Calculated properties

α-GeTe (R3m, No. 160) by r2SCAN with spin-orbit coupling → r²SCAN band gap including spin–orbit coupling 0.42 eV; vs experiment: optical gap 0.5 eV